Calculated properties

TcVKO5 [No. 11] by r²SCAN+U -> volume 14 Å³/atom
rock-salt BiLa by r²SCAN+rVV10 -> formation energy -1.3 eV/atom [experimental value: formation enthalpy = -53 kcal/mol (NaCl type)]
NpCrO6 [No. 84] by r²SCAN+U -> calculated least direct gap 0.89 eV
Na2RhH5 [Fmm2] by r2SCAN -> density 2.68 g/cm³, cohesive energy 2.62 eV/atom